- amorphous InGaO_x (In/Ga = 1/5), O vacancy holding one H (charge 0; as H on metal; the missing O was bonded to 3 Ga; nearest metals Ga at 1.9 Å, Ga at 1.9 Å, Ga at 2.5 Å, Ga at 3.3 Å and Ga at 3.5 Å): HSE06 (remark: not checked against measurements; a learned potential made the glass) excess energy over the mean of the next higher and next lower charge states (positive means never the ground state) 1.45 eV